Computed values

According to ωB97X-D3(BJ), the gas-phase ligand exchange MoH2Cl2 + BH3 → MoH3Cl + BH2Cl has a reaction entropy at 298 K and 1 bar of 6.0 J/(mol K) and a zero-point contribution to the reaction enthalpy of -0.1 kJ/mol.
At the HISS + transition-state theory with r2SCAN prefactors level, interstitial H in amorphous In-Sn-Zn oxide (In:Sn:Zn = 3:1:2) (mean over sites) (remark: a learned potential made the glass; not checked against measurements) shows a log10 of the lowest-barrier hop's rate per second (charge +1, the proton moves to another O, at 100 °C) of 5.0, a log10 of the lowest-barrier hop's rate per second (charge +1, the proton moves to another O, at 250 °C) of 7.3 and a log10 of the lowest-barrier hop's rate per second (charge +1, the proton moves to another O, at 400 °C) of 8.5.
At the DFT (r2SCAN) level, an In atom (bonded to 5 O; 3.78 Å from the defect) at interstitial H (charge -1; as a hydroxyl; nearest metals In at 2.5 Å, Zn at 2.7 Å, Zn at 2.7 Å, In at 3.6 Å and Ga at 3.6 Å) in reduced-density amorphous InGaZnO4 (ρ = 4.75 g cm⁻³) (remark: not checked against measurements; a learned potential made the glass; metals trap two of the electrons, and in HSE06 such forms are almost never as stable as charge +1; without the cell's charged background, about 0.2 eV higher per unit of positive charge; with the core hole its sign may differ) shows an initial-state In 1s binding-energy shift (relative to its element's mean in the defect-free film) of -0.59 eV and an initial-state In 1s binding-energy shift (relative to the same atom without the defect) of -0.17 eV.
According to RPBE//rev-vdW-DF2, CHOH(ads) on Ru(0001) precovered with cyclopentadienyl (Cp) groups at 1.3 per nm² (1.59 nm² cell) (remark: the same calculation in rev-vdW-DF2 missed its lab check on clean surfaces; an adsorbed state may be short-lived; the clean surface's cell may differ in width) has a change in adsorption energy from the clean surface (positive if weaker) of 0.09 eV.
According to RPBE at r2SCAN's lattice, the Hf_{Y}-N_{O} associate in cubic yttrium sesquioxide (charge -1, C1 symmetry) has a bond length N-Hf (at the defect) of 2.038 Å.
At the r2SCAN on HSE06 geometries level, the B_{Al}-Ca_{Al} associate in aluminium nitride (charge +1, spin 1, about C1 symmetry, nucleus: Al with 4 N at 1.86 to 1.91 Å, 4.52 Å from the atom with the most spin) shows a quadrupole coupling eQVzz/h of ²⁷Al of 6.01 MHz and a net spin on the atom (in its Voronoi cell) of -0.005 electrons.
According to r2SCAN+rVV10, the band of the rock of CH3 bonded to C (mixed with the symmetric N-C stretch of CH bonded to two C and N; the 5th highest in wavenumber of 8 such; one mode per cell) at the reacting site after the step SiH3(NiPr2) → SiH3* + NiPr2* on bare molybdenum (110) substrate (1.1 nm² cell) (remark: the product may have lower forms) has a share of the named motion in the band of 60 %.
At the transition-state theory on HSE06-D3(BJ)//r2SCAN+rVV10 level, the reaction O-H* + GeCl4 + H2O → O-GeCl3* + HCl + H2O (first ligand exchange) on α-cristobalite SiO2(101) surface with 4.9 single silanol groups/nm² (1.63 nm² cell) (remark: r2SCAN+rVV10 missed its lab check on barriers; a higher saddle may lie on the way; a lower path may exist; the products lie above the transition state) shows a log10 of the rate constant of crossing the barrier in s⁻¹ (from the adsorbed state, 100 °C) of 2.6, a log10 of the rate constant of crossing the barrier in s⁻¹ (from the adsorbed state, 200 °C) of 4.4, a log10 of the rate constant of crossing the barrier in s⁻¹ (from the adsorbed state, 300 °C) of 5.6 and a log10 of the rate constant of crossing the barrier in s⁻¹ (from the adsorbed state, 400 °C) of 6.4.